Compound; Symmetry; System; Method; Remark; Result
intermetallic SrMnSn; No. 129; neutral Sr monovacancy (V_Sr), cell size N_atoms = 24; PBEsol+DMFT; -; "largest lasting moment of a d shell in the paramagnet 4.696 μB; largest instantaneous moment of a d shell 4.733 μB"
niobium tin sulfide NbSn3S8; No. 156; Sb replacing S (Sb_S) (site 3 of 8), substitution level 1/24; PBEsol+DMFT; doubtful: the cells may differ in a second way, such as a distortion that only some of them made, so their differences needn't come from the stated change; largest lasting moment of a d shell in the paramagnet 0.333 μB
strontium manganese fluoride SrMn2F6; No. 12; Au replacing Mn (Au_Mn), substitution level 1/8; PBEsol+DMFT; not the ground state; "largest lasting moment of a d shell in the paramagnet 4.918 μB; largest instantaneous moment of a d shell 4.926 μB"
intermetallic Ir2Rh; No. 71; Co replacing Rh (Co_Rh), substitution level 1/9; PBEsol+DMFT; -; "largest lasting moment of a d shell in the paramagnet 0.440 μB; largest instantaneous moment of a d shell 1.546 μB"
La2VRh3As4; C222; -; PBEsol+DMFT; -; "largest lasting moment of a d shell in the paramagnet 1.773 μB; largest instantaneous moment of a d shell 2.527 μB"
hafnium nickel phosphide HfNi4P2; No. 136; (001)-oriented surface, 5.3-Å-thick slab; PBEsol+DMFT; -; "largest lasting moment of a d shell in the paramagnet 0.109 μB; largest instantaneous moment of a d shell 1.005 μB; mass enhancement of the quasiparticles 1.391"
PtNi2; C2/m; -; PBEsol+DMFT; -; "largest lasting moment of a d shell in the paramagnet 0.342 μB; largest instantaneous moment of a d shell 1.061 μB; mass enhancement of the quasiparticles 1.905"
calcium niobium boride CaNbB4; No. 191; (11-20)-oriented surface, 4.6-Å-thick slab; PBEsol+DMFT; -; "largest lasting moment of a d shell in the paramagnet 0.098 μB; largest instantaneous moment of a d shell 1.692 μB; mass enhancement of the quasiparticles 1.039"
intermetallic Ni2ZnSnPb3; No. 8; -; PBEsol+DMFT; -; "largest lasting moment of a d shell in the paramagnet 0.052 μB; largest instantaneous moment of a d shell 0.950 μB; mass enhancement of the quasiparticles 1.137"
tantalum niobium sulfide TaNbS4; No. 12; -; PBEsol+DMFT; -; "largest lasting moment of a d shell in the paramagnet 0.240 μB; largest instantaneous moment of a d shell 1.693 μB; mass enhancement of the quasiparticles 1.092"
manganese cobalt boride MnCoB2; No. 26; Cr replacing Mn (Cr_Mn), dopant: Cr, 25%; PBEsol+DMFT; -; "largest lasting moment of a d shell in the paramagnet 0.864 μB; largest instantaneous moment of a d shell 2.076 μB"
intermetallic Ru2Co3; No. 71; -; PBEsol+DMFT; -; "largest lasting moment of a d shell in the paramagnet 0.844 μB; largest instantaneous moment of a d shell 1.664 μB; mass enhancement of the quasiparticles 2.108"
intermetallic Co2Ag2Cu; No. 12; -; PBEsol+DMFT; -; "largest lasting moment of a d shell in the paramagnet 1.175 μB; largest instantaneous moment of a d shell 1.700 μB; mass enhancement of the quasiparticles 3.430"
intermetallic VAu3(0001) surface; No. 194; 9.2-Å-thick slab; PBEsol+DMFT; not the ground state; "largest lasting moment of a d shell in the paramagnet 3.369 μB; largest instantaneous moment of a d shell 3.511 μB"
manganese platinum germanide MnPtGe; No. 187; -; PBEsol+DMFT; -; "largest lasting moment of a d shell in the paramagnet 3.658 μB; largest instantaneous moment of a d shell 3.789 μB"
intermetallic HfNi4Al3; No. 123; -; PBEsol+DMFT; -; "largest lasting moment of a d shell in the paramagnet 0.051 μB; largest instantaneous moment of a d shell 0.983 μB"